Calculated properties

We ran HSE06 ΔSCF on a Hf atom (bonded to 6 O at 2.01 to 2.22 Å; 4.2 Å from the defect's centre; 1.5 Å into the amorphous HfO2 from the interface) at interstitial O (charge -2; 0.3 Å into the amorphous SiO2 from the interface) in a stack of amorphous HfO2 on amorphous SiO2 (remark: atoms' shifts narrowly missed their lab check; one small model of the interface; includes a wider rearrangement of the stack; atoms move off their sites; the frozen core made Hf's shifts 21% too large in test molecules) and found that its ΔBE(Hf 4f) vs. the interior mean of defect-free amorphous HfO₂ is -0.51 eV.
We ran harmonic transition-state theory on r2SCAN+rVV10//rev-vdW-DF2 on the reaction Si3H8* → SiH3SiHSiH3* + H* on Si-terminated tetragonal MoSi2(112) precovered with 1.8 C6H6 per nm² (1.65 nm² cell) (remark: the same calculation in rev-vdW-DF2 missed its lab check on clean surfaces' barriers) and found that its lg(k_fwd/s⁻¹) at 200 °C is 5.2, its lg(k_fwd/s⁻¹) at 300 °C is 6.3, its lg(k_fwd/s⁻¹) at 400 °C is 7.0 and its log10(s_r) at 300 °C, with s_r the reactive sticking coefficient without blocking by the layer is -4.8.
When the reaction Ni(CH3N(CH3)CH2C(CH3)O)(dmap)* → Ni(dmap)* + CH3N(CH3)CH2C(CH3)O* on Ni/Si-terminated NiSi(010) (axes b < a < c) (dmap: 1-dimethylamino-2-propoxide) is calculated with optB88-vdW//rev-vdW-DF2 (remark: the same calculation in rev-vdW-DF2 missed its lab check; the saddle has no imaginary mode on a rigid slab; the surface itself rearranges; an earlier saddle may be higher), the activation energy from the adsorbed reactant is 0.48 eV.
We ran LAK on r2SCAN geometries on an O atom (bonded to 2 Ga and 1 Zn; 3.18 Å from the defect) at interstitial H (charge +1; as a hydroxyl; nearest metals Ga at 2.4 Å, Ga at 2.5 Å, Ga at 2.7 Å, Ga at 3.1 Å and Ga at 3.4 Å) in amorphous Ga-Zn oxide (Ga:Zn = 5:1) (remark: such values missed their lab check; a learned potential made the glass; includes a lasting rearrangement of the glass) and found that its ¹⁷O quadrupolar coupling constant C_Q is 5.49 MHz.
When an arsenic-for-oxygen substitution (AsO) in cubic perovskite SrTiO₃ is calculated with DFT-r2SCAN, the r_min(As–O), charge state q = +7 is 1.70 Å, the displacement of As from the lattice site in charge state +7 is 1.23 Å, the r_min(As–O), charge state q = +6 is 1.80 Å, the displacement of As from the lattice site in charge state +6 is 1.95 Å and the displacement of As from the lattice site in charge state +5 is 1.98 Å.
When interstitial H near the interface of SiO2 on relaxed Si0.25Ge0.75(001) (8.7 Å from interface 1 toward the Si₀.₂₅Ge₀.₇₅ bulk, bonded to 1 Ge and 1 Si when q = +1, to 1 Si when q = -1) is calculated with TASK (remark: one site in one model; its depth differs with its charge; the same calculation in HSE06 missed its lab check), the trap energy E_T − E_V for the +1/-1 transition, with respect to the Si₀.₂₅Ge₀.₇₅ valence band is 0.34 eV.
When Ni(CO)/CO-covered δ-Ni₂Si(100) (b < a < c, Ni-terminated, 5.7 CO/nm²) (simulation cell of 1.05 nm² in the surface plane) is calculated with RPBE//rev-vdW-DF2 (remark: the same calculation in rev-vdW-DF2 missed its lab check on clean surfaces), the formation energy taking Ni(s), CH₄(g), H₂O(g) and H₂(g) as the reference states is 1.41 eV and the shift in adsorption energy vs. the clean surface (positive if weaker) is 0.30 eV.
When a metal-ferroelectric-metal stack of (001)-oriented Pca2_1 Hf₀.₅Zr₀.₅O₂ and Si-terminated CoSi₂(001) at zero bias (8 cation planes thick, ordered alloy, fluorite-type CoSi2 strained to fit the film, abrupt single-domain model, polarization counted from cubic fluorite, with 1/2 N added for each outermost cation at its top interface, polarized toward the top interface) is calculated with r2SCAN+rVV10 (remark: not checked against measurements; the electrode is strained by up to 5.1%), the electric field across the film thickness (negative when opposing the polarisation) is -2.7 MV/cm.
We ran DFT-r2SCAN on an extra Ir atom in amorphous AlN (mean over cells' lowest sites) (remark: not checked against measurements; a learned potential made the glass; charge or spin leaves the guest in some cells) and found that its double donor level (2+/+) above E_v is 0.20 eV.
We ran DFT-HSE06 on the carbon–vacancy pair (VGe–CGe) in α-Ge (lowest-energy configuration for each charge state) and found that its hydrostatic strain-induced shift in formation energy for charge state q = -2 at ΔV/V = -1.5%, with E_F at the valence band maximum is -231 meV, its hydrostatic strain-induced shift in formation energy for charge state q = -2 at ΔV/V = +1.5%, with E_F at the valence band maximum is 206 meV, its E_f(ε) − E_f(0) for charge state q = -2 with E_F at the VBM, biaxial strain ε = -2% in the (001) plane, most favorable orientation is -772 meV, its E_f(ε) − E_f(0) for charge state q = -2 with E_F at the VBM, biaxial strain ε = +2% in the (001) plane, most favorable orientation is -113 meV, its ΔE_form (-1% strain, uniaxial stress ∥ [110], q = -2, E_F at VBM, most stable orientation) is -332 meV and its ΔE_form (+1% strain, uniaxial stress ∥ [110], q = -2, E_F at VBM, most stable orientation) is -52 meV.
When the reaction O-H* + GaMe3 → O-GaMe2* + CH4 (first ligand exchange) on hydroxylated ZnO(101̄0) (wurtzite) with 3.0 terminal OH, 3.0 bridging OH and 3.0 H₂O per square nanometre (1.34 nm² slab cell) is calculated with ωB97M-V//r2SCAN+rVV10 (remark: r2SCAN+rVV10 missed its lab check on barriers), the activation energy from the adsorbed state is 0.85 eV, the transition state energy with respect to the isolated reactants is -0.16 eV, the reverse barrier from the adsorbed products is 2.18 eV and the overall kinetic barrier for reaction and desorption (largest cumulative climb between any state and a later one) is 0.85 eV.
When an N atom (bonded to H and 2 C, and to Al of the surface) of intact adsorbed HNEtMe on clean α-Al₂O₃(0001) (coverage 0.73 × 10¹⁴ cm⁻²) is calculated with PBEsol ΔSCF on r2SCAN+rVV10 geometries, the binding energy E_b of the nitrogen 1s level with respect to the vacuum level of the surface without adsorbates (calibrated to one measured line) is 406.14 eV.
When an In dangling bond (back-bonded to two As and one O) near the HfO₂/In-terminated InAs(001) interface (0.3 Å into the InAs from interface 1, the upper cation-terminated (001) face of InAs against HfO2, total charge 0, reaction: among the atoms of In• + HF, a step that breaks As-In and F-H and forms As-H) is calculated with DFT-r2SCAN (remark: one path at one site in one model; a more direct path may be much lower; only H's modes are counted; not checked against measurements), the ΔZPE of the forward barrier for H is -0.142 eV, the change in forward barrier height due to zero-point energy, deuterated is -0.100 eV, the ZPE(transition state) − ZPE(final state) for hydrogen is -0.086 eV, the zero-point shift of the backward barrier, ²H is -0.061 eV, the zero-point energy correction to the reaction energy, with hydrogen is -0.056 eV and the ZPE correction to the reaction energy (D) is -0.039 eV.
We ran DFT-HSE06 on Os on Zr's site in monoclinic ZrO2 (P21/c) (charge +1, spin 3/2, about C1 symmetry, nucleus: Os with 6 O at 1.90 to 2.04 Å, part of the defect and with the most spin) and found that its spin density integrated over the atom's Voronoi cell is 2.122 electrons, its l = 0 projected spin population in the atom's PAW sphere is 0.116 electrons, its PAW-sphere p spin population of the atom is 0.018 electrons, its d-orbital spin population in the atom's PAW sphere is 2.119 electrons and its atomic f spin population ρ_f (PAW sphere) is -0.016 electrons.
We ran rev-vdW-DF2 on the reaction Ru(chd)(CO)3* → Ru(cyclo[CH2CHCHCHCHCH])(CO)3* + H* on Al/Ru-terminated RuAl(110) (chd: 1,3-cyclohexadiene) (remark: this method missed its lab check; the barrier may be far too high, as the path may not begin at the reactant's lowest pose) and found that its activation energy from the adsorbed reactant is 1.82 eV and its apparent activation energy relative to the gas-phase reactant is -1.96 eV.
When a zirconium-for-aluminum substitution neighboring a boron-for-aluminum substitution (ZrAl–BAl) in w-AlN (charge 0, spin 1/2, about C1 symmetry, nucleus: Zr with 5 N at 2.08 to 2.77 Å, part of the defect and with the most spin) is calculated with DFT-HSE06, the spin density integrated over the atom's Voronoi cell is 0.569 electrons, the l = 0 projected spin population in the atom's PAW sphere is 0.038 electrons, the PAW-sphere p spin population of the atom is -0.002 electrons, the d-orbital spin population in the atom's PAW sphere is 0.389 electrons and the atomic f spin population ρ_f (PAW sphere) is 0.001 electrons.
We ran DFT-r2SCAN on a silicon-for-indium substitution neighboring a beryllium-for-indium substitution (SiIn–BeIn) in zinc-blende InP (charge 0, Cs symmetry, local vibrational mode: the 12th highest of 12 found about its light atoms, in a phonon gap) (remark: its lab check passed, but had no case like this; further local modes may be missing; the cell may be too small) and found that its ²⁸Si→³⁰Si isotope shift of the harmonic frequency for the defect's Si atom is -1.9 cm⁻¹.
When the transition state of the gas-phase protolysis Ru(CH3)Cp(CO)2 + HBr → RuCpBr(CO)2 + CH4 (step 1 of 2 on the singlet surface) is calculated with ωB97X-D3(BJ), the distance between the H and C atoms that become bonded in the reaction is 1.40 Å and the Mayer bond order of the new H–C bond made by the reaction is 0.35.
When a zirconium-for-hafnium substitution neighboring a tantalum-for-hafnium substitution (ZrHf–TaHf) in m-HfO₂ (charge -1, spin 1, about C1 symmetry, nucleus: Zr with 7 O at 2.06 to 2.29 Å, part of the defect, 3.33 Å from the atom with the most spin) is calculated with DD-PBE0 on HSE06 geometries (remark: hardly checked against measurements for such a metal; the isotropic part is numerically unsure by about 3 MHz; the isotropic part lacks core polarization), the a_iso(⁹¹Zr) is 5.29 MHz.
When a recoiling B atom in BN (hexagonal BN structure, bonded to 3 N, 192-atom cell at 0 K, at r2SCAN+rVV10's lattice, kicked along [-0.54 -0.46 1 0.4], 43° from pointing at a bonded neighbour, on a line that passes 0.8 Å from the B atom 5.0 Å ahead, one trajectory after a recoil of 32.6 eV) is calculated with PBEsol on r2SCAN geometries (remark: not checked against measurements; run without spin, though a magnetic state lies lower), the stored energy of the relaxed damage is 13.54 eV.
When an In atom (bonded to 6 O at 2.07 to 2.38 Å) in amorphous In-Ga oxide (In:Ga = 3:1) (defect-free, quenched sample 7) is calculated with HSE06 on r2SCAN geometries (remark: such values missed their lab check, which had only other elements; a learned potential made the glass), the ¹¹⁵In C_Q is 218 MHz.
When a carbon interstitial neighboring a titanium-for-silicon substitution (Cᵢ–Ti_Si) in 4H-SiC (4H polytype, charge -1, Cs symmetry, local vibrational mode: the highest of 3, an asymmetric C-C-Si stretch) is calculated with DFT-r2SCAN, the ω_harm is 1477 cm⁻¹, the harmonic frequency with ¹³C substituted for ¹²C at the defect C atom is 1441 cm⁻¹ and the harmonic wavenumber for ¹²C → ¹³C substitution at a site 1.38 Å from the C atom of the defect is 1458 cm⁻¹.
We ran r2SCAN+rVV10//rev-vdW-DF2 on the step Mo(C₆H₆)(CO)₃* → Mo(cyclo[CCHCHCHCHCH])(CO)₃* + H* on Mo(110) at a NH precoverage of 9.1 × 10¹⁴ cm⁻² (simulation cell of 1.75 nm² in the surface plane) (remark: the same calculation in rev-vdW-DF2 missed its lab check on clean surfaces' barriers; the barrier may be too high, as the path starts above the reactants' lowest state; counts from the reactant's rearranged layer; the top may be too high, as its layer is in a higher form than the reactant's) and found that its apparent activation energy relative to the gas-phase reactant is -2.64 eV.
We ran r2SCAN+rVV10 on the band of the O-H stretch of weakly hydrogen-bonded OH bonded to Si (one mode per cell) at the reacting site before the step O-SiMe3* + SiH2Cl2 → O-SiH2Cl* + SiMe3Cl (earlier: SiMe3(NMe2) binds at O-H and loses NMe2 as HNMe2) on (101) surface of α-cristobalite SiO₂ with 4.9 Q³ silanols/nm² (lateral cell size 1.6 nm²) and found that its mean bond length ⟨r⟩ of the stretching bonds is 0.968 Å, its Cartesian interatomic force constant along the bond is 47.1 eV/Å² and its d(H···O) is 2.30 Å.
We ran binary-encounter-Bethe (BEB) theory on G0W0 levels//ωB97X-D3(BJ) on gaseous CrO2(OH)(OtBu) (name: (tert-butoxo)(hydroxo)dioxochromium) (remark: not checked against measurements) and found that its maximum total electron ionization cross section σ_max is 21.1 Å² and its incident electron energy at maximum ionization cross section is 87 eV.
We ran B3LYP-D4/C-PCM on the first transition state in the aqueous cleavage of the Si-H bond of Si(SiH3)2F-H (a cluster model of silicon) by water (helped by H3PO4) (3 further explicit waters, etchant at 1 mol/L, associative path; at this point: Si-O forms) and found that its Si-H bond distance (bond to the leaving group) is 1.518 Å, its imaginary frequency magnitude is 100 cm⁻¹, its interatomic distance r(Si-O) for the developing bond is 1.965 Å and its ∠(forming bond, bond to LG) is 80 degrees.
We ran rev-vdW-DF2 on the surface reaction AlF_ad → Al_ad + F_ad on the Al termination of NiAl(100) (remark: this method puts whole depositions too far uphill) and found that its ΔE_r (each adsorbed species calculated separately) is -0.28 eV.
When AlF adsorbed on the Rh(100) surface is calculated with r2SCAN+rVV10//rev-vdW-DF2 (remark: the same calculation in rev-vdW-DF2 missed its lab check on binding energies), the adsorption free energy in the harmonic approximation at 200 °C and 10 Pa is -3.03 eV, the adsorption free energy in the harmonic approximation at 300 °C and 10 Pa is -2.79 eV and the adsorption free energy in the harmonic approximation at 400 °C and 10 Pa is -2.56 eV.
When the reaction La-O + H2 → La-H + H-O of one molecule with one La-O bond in La₂Si₂O₇ glass (one typical site: 2.43 Å bond, attacked La with 8 O neighbors, leaving O with 1 Si and 2 La neighbors, angles to the bond 108° and 157°) is calculated with PBE0-D3(BJ) on r2SCAN+rVV10 geometries (remark: barely checked against measurements; a learned potential made the glass; other bonds change too; probably about 0.2 eV too low, to judge by coupled cluster on molecules; the search is unsure in glasses with a metal; includes the molecule's move from another atom, where it may react more easily; the attacked bond doesn't fully break), the barrier height from the molecule's lowest-energy configuration adjacent to the bond is 1.41 eV.
We ran DFT-PBEsol on amorphous Ta60C15N25 (melt-quenched) (remark: a learned potential made the glass) and found that its density d is 14.4 g/cc.
When SiH2(NHtBu)2 adsorbed on bare TiN(111), ending in Ti (coverage 0.68 per nm², reacted: split into SiC8H21N2 (on Ti) and H (on Ti), 1 Si-H bond opened) is calculated with rev-vdW-DF2 (remark: the same calculation in r2SCAN+rVV10 missed its lab check; other products may be lower), the E_ads for reactive adsorption from the gas phase (negative if exothermic) is -4.28 eV.
We ran DFT-r2SCAN on an O atom (bonded to 1 Ga and 2 Zn; 2.08 Å from the defect) at an O vacancy (charge 0; the missing O was bonded to 3 Ga; nearest metals Ga at 2.2 Å, Ga at 2.3 Å, Ga at 2.3 Å, Zn at 2.8 Å and Ga at 3.1 Å) in amorphous InGaZnO_x (In/Ga/Zn molar ratio 1/4/1) (remark: not checked against measurements; a learned potential made the glass; includes a lasting rearrangement of the glass; with the core hole its sign may differ) and found that its initial-state O 1s binding energy relative to the average for oxygen in the defect-free film is -0.32 eV and its initial-state O 1s core-level binding energy shift relative to the same atom in the defect-free structure is 0.08 eV.